At the PBE0-D3(BJ)//ωB97X-D3(BJ) level, gaseous Ru(NH2) (name: amidoruthenium) (remark: not checked against measurements; a ground state's spin is unsure) shows an adiabatic electron affinity of 0.71 eV and a vertical detachment energy (VDE) of the anion of 0.74 eV. At the r2SCAN (VASP) level, Se_Au at the ISF on the (111) plane in cubic Au (space group #225) (remark: this method missed its lab check) shows a Δγ per 1% of sites (dilute random solution estimate) of -6.2 mJ/m². At the r2SCAN on r2SCAN+rVV10 geometries level, a surface Al atom (bonded to 6 Ru and 2 Al, and to F of the adsorbate; 0.1 Å above the adsorbate-free surface's top heavy atom; one of 2 alike) beside reacted XeF2 (split into Xe (on Ru), F (on Al) and F (on Al and Ru)) on bare RuAl(110) (coverage 1.00 per nm²) (remark: other products may be lower) shows a ground-state q_Bader(Al) of 1.99 e and a Bader charge of Al with the core hole (hole charge included) of 0.86 e. According to DD-PBE0 on r2SCAN geometries, an Cu atom inserted into amorphous ZrO2 (q = +1, midgap Fermi level, mean over the most stable site in each supercell) (remark: not checked against measurements; a learned potential made the glass) has a solution energy relative to an isolated Cu atom of -3.06 eV. According to r2SCAN+rVV10, Al(CH3)3 adsorbed on the bare NiO(100) surface (molecularly adsorbed at 0.73 per nm²) (remark: not checked against measurements; no Hubbard U) has an E(adsorbate/surface) − E(surface) − ½E(Al2Me6) of -1.81 eV. At the CCSD(T)//ωB97X-D3(BJ) level, the gas-phase DEA reaction CH2ClI + e⁻ → CH2Cl⁻ + I (remark: not checked against measurements) shows a thermochemical onset at 0 K of 1.40 eV. At the r2SCAN+rVV10 level, the reaction OH* + CF3C2H4SH → C3H4F3S* + H2O on amorphous Al2O3 with 7.2 OH per 100 Å² of surface (A = 1.11 nm² per cell) (remark: not checked against measurements; one patch of a glass that a learned potential made; the slab has a lower form) shows a reaction energy from the separated reactants to the adsorbed products of -0.95 eV, a reaction energy between isolated reactants and isolated products of 0.01 eV and an energy cost of desorbing the volatile by-product of 0.95 eV. At the harmonic transition-state theory on r2SCAN+rVV10//rev-vdW-DF2 level, the reaction CH3N(C)CH* → CH3NC* + CH* on Rh(111) (remark: the same calculation in rev-vdW-DF2 missed its lab check on barriers; the slab's lower magnetic state isn't used) shows a log₁₀ of the forward rate constant k_f (s⁻¹) at 200 °C of 8.3, a log₁₀ of the forward rate constant k_f (s⁻¹) at 300 °C of 9.2, a log₁₀ of the forward rate constant k_f (s⁻¹) at 400 °C of 9.7 and a log10 of the reverse rate constant in s⁻¹ at 300 °C, per site at unit coverages of -0.5.